| Formula | System | Method | Remark | Result |
|---|---|---|---|---|
| hydroxylated MgO(111), with 13.1 bridging OH per nm² | surface O atom (bonded to H, and to C of the adsorbate; donating an H bond to F; 2.4 Å above the adsorbate-free surface's top heavy atom) beside reacted CF2 (split into CHFO (with OH from the slab, with no bond to the surface) and F (on Mg)), coverage 1.09 per nm² | r2SCAN ΔSCF on r2SCAN+rVV10 geometries | its lab check passed, but had no case like this; other products may be lower | O 1s XPS shift due to initial-state effects, measured from the substrate's own peak 4.58 eV |
| reaction CuI* → Cu* + I* on Al-terminated θ-CuAl2(001) precovered with 3.4 CH3CH(CH2)CH3 per nm² | 1.46 nm² of surface per periodic cell | harmonic transition-state theory on optB88-vdW//rev-vdW-DF2 | the same calculation in rev-vdW-DF2 missed its lab check on clean surfaces' barriers; the surface itself rearranges; DFT didn't follow the whole path | log10 of the rate constant of the forward reaction in s⁻¹ at 200 °C 9.9; log10 of the rate constant of the forward reaction in s⁻¹ at 300 °C 10.3; log10 of the rate constant of the forward reaction in s⁻¹ at 400 °C 10.6; common logarithm of the rate constant of the back reaction in s⁻¹ per site, at 300 °C and unit coverages 7.0; log₁₀ of the reaction probability per gas-surface collision at 300 °C, without blocking by the layer 0.0 |
| In-Ga-O in the amorphous phase (In:Ga at. ratio 1:1) | O atom (bonded to 2 In and 2 Ga; 2.11 Å from the defect) at an O vacancy (charge +2; the missing O was bonded to 3 In and 1 Ga; nearest metals In at 2.0 Å, In at 2.1 Å, Ga at 2.3 Å, In at 2.5 Å and Ga at 3.3 Å) | r2SCAN meta-GGA | such values missed their lab check; a learned potential made the glass | ¹⁷O NMR quadrupolar coupling parameter C_Q -1.84 MHz; electric field gradient asymmetry parameter 0.74 |
| decomposition of NiCl2* to NiCl* + Cl* over Ni/Si-terminated NiSi(111) in the presence of coadsorbed N(CH3)2 (3.5 nm⁻²) | 1.16 nm² of surface per periodic cell | r2SCAN+rVV10//rev-vdW-DF2 | this method puts whole depositions too far uphill; the layer rearranges into a higher form than its reference, and a lower one may exist; it may split as it lands | energy of reaction with all species adsorbed separately -0.77 eV |